Na2Nb2O3S3 in R3, #146
functional: r2SCAN
cell volume per atom: 17 Å³/atom